Simulation summary

CrPd5Au6 (Immm) was studied in PET-OMat-S (machine-learned potential) (remark: not the ground state; without LO-TO splitting), where its highest Γ-point phonon frequency equals 181 1/cm.
Within SevenNet-l3i5 (machine-learned potential), Ni2CuAl (I-4m2) (remark: without LO-TO splitting) is found to have a highest Γ-point phonon frequency of 322 1/cm.
Within PET-OMat-S+D3(BJ) (machine-learned potential), GaAlPSb (P2/m) (remark: without LO-TO splitting) is found to have a highest Γ-point phonon frequency of 408 1/cm.
In3RhCa3Ge2 (No. 189) was studied in MACE-MPA-0 (machine-learned potential) (remark: without LO-TO splitting), where its highest Γ-point phonon frequency equals 170 1/cm.
Within GGA-PBEsol, Zn2Ir3 (No. 166) (remark: without LO-TO splitting) is found to have a highest Γ-point phonon frequency of 247 1/cm.
Within GGA-PBEsol, CoIr2Ru (No. 123) (remark: without LO-TO splitting) is found to have a highest Γ-point phonon frequency of 272 1/cm.
PdRb2O2 (No. 36) was studied in GGA-PBEsol (remark: without LO-TO splitting), where its highest Γ-point phonon frequency equals 522 1/cm.
Within MACE-MPA-0 (machine-learned potential), Mo6Nb (No. 148) (remark: without LO-TO splitting) is found to have a highest Γ-point phonon frequency of 238 1/cm.
AgW6 (No. 148) was studied in GGA-PBEsol (remark: without LO-TO splitting), where its highest Γ-point phonon frequency equals 197 1/cm.
Within PET-OMat-S (machine-learned potential), AuPd2Ca3 (No. 65) (remark: without LO-TO splitting) is found to have a highest Γ-point phonon frequency of 194 1/cm.
Al3CuY2 (No. 156) was studied in PET-OMat-S (machine-learned potential) (remark: without LO-TO splitting), where its highest Γ-point phonon frequency equals 360 1/cm.
Within PET-MAD-S 1.6 (machine-learned potential), SnAg2SeTe2 (No. 36) (remark: without LO-TO splitting) is found to have a highest Γ-point phonon frequency of 191 1/cm.
Within MACE-MPA-0 (machine-learned potential), In4Pd2YLa (No. 38) (remark: without LO-TO splitting) is found to have a highest Γ-point phonon frequency of 148 1/cm.
InAuTe2 (No. 4) was studied in GGA-PBEsol (remark: without LO-TO splitting), where its highest Γ-point phonon frequency equals 175 1/cm.
GaNiLa (No. 194) was studied in PET-OMat-S (machine-learned potential) (remark: doubtful: it relaxed to a cell whose proportions differ from the given one's by over 8%; without LO-TO splitting), where its highest Γ-point phonon frequency equals 184 1/cm.
OsRuSrO6 (No. 149) was studied in SevenNet-l3i5 (machine-learned potential) (remark: without LO-TO splitting), where its highest Γ-point phonon frequency equals 637 1/cm.